Simulation summary

When BiCmRu<sub>2</sub>O<sub>7</sub> (Imma, no. 74) is calculated with r2SCAN, the total magnetization is 0.00 μB per formula unit and the spin polarization ratio at the Fermi level is -35 %. We ran r2SCAN on CmBO<sub>3</sub> (Pnma, no. 62) and found that its total magnetization is 0.00 μB per formula unit. When CmPd<sub>3</sub> (Pm-3m, no. 221) is calculated with r2SCAN, the total magnetization is 0.00 μB per formula unit. When CsAuCmTe<sub>3</sub> (Cmcm, no. 63) is calculated with r2SCAN+rVV10, the total magnetization is 0.00 μB per formula unit. When NiPtCm<sub>2</sub>O<sub>6</sub> (P2<sub>1</sub>/c, no. 14) is calculated with r2SCAN+U, the total magnetization is 2 μB per formula unit and the saturation magnetisation μ_0M_s is 0.19 T. We ran r2SCAN+rVV10 on FrCmTe<sub>2</sub> (R-3m, no. 166) and found that its total magnetization is 0.00 μB per formula unit. When Cm5O4(SeO3)2Br3 (C2/m) is calculated with r2SCAN, the total magnetization is 0.00 μB per formula unit. We ran r2SCAN+U on BaSrCu3CmO7 (Pmm2) and found that its total magnetization is 0.00 μB per formula unit. We ran r2SCAN+U on Sr2CmMoO6 (P21/c) and found that its total magnetization is 0.00 μB per formula unit. We ran r2SCAN on Cm<sub>3</sub>CoAl<sub>3</sub>Ge<sub>2</sub> (P-62m, no. 189) and found that its total magnetization is 21.86 μB per formula unit, its saturation magnetisation μ_0M_s is 1.42 T and its spin polarization ratio at the Fermi level is 53 %. We ran r2SCAN+rVV10 on Cm<sub>2</sub>CBr<sub>2</sub> (P-3m1, no. 164) and found that its total magnetization is 14 μB per formula unit, its saturation magnetisation μ_0M_s is 1.31 T and its spin polarization ratio at the Fermi level is 100 %. We ran r2SCAN on CdCm6Si2S14 (P3) and found that its total magnetization is 0.00 μB per formula unit. When Fr3Cm(PO4)2 (P-3m1) is calculated with r2SCAN, the total magnetization is 0.00 μB per formula unit. When Sr2CmO4 (Pbam) is calculated with r2SCAN, the total magnetization is 0.00 μB per formula unit. We ran r2SCAN on LiCmCu<sub>2</sub>P<sub>2</sub> (P-3m1, no. 164) and found that its total magnetization is 7 μB per formula unit, its saturation magnetisation μ_0M_s is 0.89 T and its spin polarization ratio at the Fermi level is 89 %. We ran r2SCAN on Am<sub>3</sub>CmZr<sub>4</sub>O<sub>14</sub> (R-3m, no. 166) and found that its total magnetization is 11 μB per formula unit and its saturation magnetisation μ_0M_s is 0.42 T.